compound, system, theory, remark, result
aluminium nitride, "interstitial hydrogen atom complexed with a zinc substitutional on aluminum (H(i)–Zn(Al)), charge +1, spin 1/2, about Cs symmetry, nucleus: Al with 4 N at 1.87 to 1.90 Å, 1.9 Å from the atom with the most spin, mean of 2 alike", r2SCAN on HSE06 geometries, -, ²⁷Al nuclear quadrupole coupling constant (NQCC) 2.71 MHz; N↑ − N↓ in the atom's Voronoi cell -0.002 electrons
θ-aluminum(III) oxide, "interstitial hydrogen atom complexed with a magnesium substitutional on aluminum (H(i)–Mg(Al)), charge -1, spin 1/2, on the Al site with 6 O at a mean 1.93 Å, about C1 symmetry, nucleus: Al with 4 O at 1.77 to 1.79 Å and 1 H at 1.99 Å, 1.99 Å from the atom with the most spin", r2SCAN on HSE06 geometries, "this charge is never the stable one; the sign means little, as η is near 1", ²⁷Al nuclear quadrupole coupling constant (NQCC) 4.81 MHz